According to a mean-field microkinetic model on r2SCAN+rVV10//rev-vdW-DF2 (worse than guessing on published processes), thermal atomic layer deposition of Ir by sequential exposure of Ir(100) to (η⁵-C₅H₄Et)Ir(η⁴-1,3-C₆H₈) and N2H4 (doses: 10 Pa for 2 s then 100 Pa for 10 s, with 5 s purges, chd: 1,3-cyclohexadiene) (remark: this model missed its lab check; the model has no sink for the precursor's carbon, so any that stays limits growth; self-limited growth) has a net GPC (Ir, 400 °C) of 1.2 atoms/nm².